Computed values

rhombohedral AuSr2P [R-3m] / PBEsol on HSE06 bands + spin-orbit coupling (remark: doubtful) / electron mobility at 300 K (mean over directions) 220.7 cm²/(V s) / electron mobility at 300 K (in the basal plane) 204.7 cm²/(V s) / electron mobility at 300 K (along c) 252.7 cm²/(V s)
B2 RuAl [Pm-3m], +0.5% biaxial strain in the (110) plane / GGA-PBEsol / electron-phonon coupling constant λ 0.363 / electrons' mean free path at 300 K 8.815 nm
tetragonal RuLa2Se [P4/mmm] / MACE-MPA-0 (machine-learned potential) / volume 27.2 Å³ per atom
rhombohedral Al2PAs [R-3m] / PET-OMat-S (machine-learned potential) / formation energy -0.27 eV per atom
hexagonal Ag3Mg2Ba [P6/mmm] / WC / volume 23.3 Å³ per atom
rhombohedral Ag3SbTe3 [R3c] / GGA-PBEsol / bulk modulus 41 GPa
hexagonal molybdenum phosphide [P-6m2], (0001) biaxial strain, ε = +0.5% / r2SCAN meta-GGA / resistivity from phonons at 300 K (in the basal plane) 12.79 μΩ cm / resistivity from phonons at 300 K (along c) 9.376 μΩ cm / electron-phonon coupling constant λ 0.281 / electrons' mean free path at 300 K 10.37 nm
Cu5Al [F-43m] / r2SCAN+SOC / density of states within about 0.2 eV of the Fermi level 0.439 states/eV per atom
monoclinic SnCsFBr2 [P21/m] / HSE06 hybrid DFT / volume 33.1 Å³ per atom
SnO2 [Pbca], +1.5% biaxial strain in the (001) plane, other dimensions held / CAM-B3LYP (remark: doubtful: this method may have relaxed the cell to another structure than the given one) / computed band gap 5.19 eV [experiment: unstrained SnO2 (rutile, P42/mnm): band gap = 3.5 eV]
tetragonal KRb2CsS2 [P-4m2], [100] axis strained uniaxially by +2.4% / DSH / computed band gap 4.35 eV
cubic ZnMg3O4 [P-43m], under 4 GPa / GGA-PBEsol / computed band gap 2.78 eV